{"compound": "CuHg2BSe4", "space_group": "I-4", "system": "interstitial N", "method": "the study of a defect (r2SCAN, against HSE06's band edges)", "energy of formation of the defect with the Fermi energy at the gap centre, in the growth limit that favours it [eV]": 4.36, "ΔE_f of the interstitial (E_F at mid-gap, μ of the pure element) [eV]": 1.97}
{"compound": "LiTl2Er2W4O16", "space_group": "P1", "method": "r2SCAN+U", "average volume per atom [Å³ per atom]": 13.0}
{"compound": "Ti3Sn", "space_group": "Cmcm", "system": "(010) surface", "method": "r2SCAN", "surface energy γ [J/m^2]": 1.52}
{"compound": "BiZrO4", "space_group": "P-1, triclinic", "method": "r2SCAN+rVV10", "ρ_calc [g cm⁻³]": 7.73, "energy relative to competing phases [meV per atom]": 45, "cohesive energy of the solid [eV/atom]": 5.73}